Simulation summary

DFT (r2SCAN) run on 4H-ZnS finished: computed minimum direct band gap = 2.612 eV; vs experiment: band gap 3.85 eV (4H)
DFT (PBE) run on CdHgCo₄O₈ (F4̄3m) finished: directionally averaged hole effective mass (harmonic mean) = 5.774 m0
DFT (PBEsol) run on VCuBr₂F (P2/m) finished: electronic density of states near the Fermi level (within about 0.2 eV) = 0.542 states/eV per atom, spin polarization near the Fermi level = 99.80 %, largest on-site spin moment = 1.995 μ_B
DFT (LDA) run on CdTeMoO₆, two-dimensional (2D) nanosheet, +0.5% biaxial strain in its plane finished: ionisation energy = 8.14 eV